{"formula": "YbNiC2", "sg": "Amm2", "xc": "r²SCAN", "E_form [eV/atom]": -0.36}
{"formula": "Gd3(OH)3S3·H2O", "sg": "Cm", "xc": "r2SCAN+rVV10", "E_form [eV/atom]": -2.00}
{"formula": "RbTl2SbF6", "sg": "P1", "xc": "r2SCAN+rVV10", "E_form [eV/atom]": -2.39}
{"formula": "Ca2Co3O8", "sg": "P-1", "xc": "r2SCAN+U", "E_form [eV/atom]": -1.74}
{"formula": "K2MgF4", "sg": "I4/mmm", "xc": "r²SCAN", "E_form [eV/atom]": -3.40}
{"formula": "Cs2MgCl4", "sg": "Pnma", "xc": "r2SCAN+rVV10", "E_form [eV/atom]": -2.32}
{"formula": "LiAgO", "sg": "I4/mmm", "xc": "r2SCAN+rVV10", "E_form [eV/atom]": -1.12}
{"formula": "Re6MnFe", "sg": "Cmcm", "xc": "PBEsol", "E_form [eV/atom]": 0.08}
{"formula": "Fe2OF4", "sg": "I-42m", "xc": "r2SCAN+U", "E_form [eV/atom]": -2.30}
{"formula": "Zn2BeMoN4", "sg": "Pna21", "xc": "r2SCAN+rVV10", "E_form [eV/atom]": -0.56}
{"formula": "Ti7Sb", "sg": "Pm-3", "xc": "PBE", "E_form [eV/atom]": -0.15}
{"formula": "GdV2Ru4Si2", "sg": "P4/nmm", "xc": "r²SCAN", "E_form [eV/atom]": -0.68}
{"formula": "AuIn2AsTe2", "sg": "C222", "xc": "r2SCAN+rVV10", "E_form [eV/atom]": -0.29}
{"formula": "GeVO3", "sg": "R3c", "xc": "r2SCAN+U", "E_form [eV/atom]": -1.92}
{"formula": "CaGa4N4", "sg": "P-3m1", "xc": "r2SCANh", "E_form [eV/atom]": -0.67}
{"formula": "cotunnite-type PbF2", "xc": "r2SCAN+rVV10", "E_form [eV/atom]": -2.60, "measured": "formation enthalpy -664 kJ/mol (orthorhombic)"}